Task: estimate the DFT (r2SCAN) result for AuF4 (space group Fdd2) (for T = 300 K).
Answer: lattice thermal conductivity 1.3 W/(m K), isotopically pure lattice thermal conductivity 1.3 W/(m K), lattice thermal conductivity in 100 nm grains 1.1 W/(m K), lattice thermal diffusivity 0.51 mm²/s, isochoric heat capacity 2.51 MJ/(m³ K) and heat capacity weighted anharmonic linewidth percent of frequency 5.3

Task: estimate the DFT (r2SCAN) result for Na4Al3Si3O12 (space group P-43n) (at 300 K).
Answer: median free path (heat carriers) 62 nm, median speed (heat carriers) 3.2 km/s and median lifetime (heat carriers) 14 ps

Task: estimate the DFT (PBEsol) result for Mg2Ru5B4 (space group Pbam).
Answer: phonon energy below which half of the resistivity at 77 K lies 18 meV

Task: estimate the DFT (r2SCAN) result for LiTa3O8 (space group C2/c).
Answer: electron Frohlich coupling 2.71, electron polaron binding 234 meV, electron polaron mass 2.5 m_e, hole Frohlich coupling 3.71, hole polaron binding 324 meV and hole polaron mass 7.5 m_e